{"compound": "Sn2GaFe3", "space_group": "P6/mmm", "method": "HSE06", "calculated band gap E_g [eV]": 0.00}
{"compound": "Be5Se2Te3", "space_group": "I-4m2", "system": "P = 3 GPa", "method": "PBEsol", "lowest zone-centre optic mode frequency (negative when imaginary) [cm⁻¹]": 68.82, "mean phonon thermal conductivity κ_ph at a temperature of 300 K [W/(m K)]": 45.98, "κ_L perpendicular to c at room temperature [W/(m K)]": 54.29, "direction-averaged lattice contribution to the thermal conductivity at room temperature with every element isotopically pure [W/(m K)]": 68.96}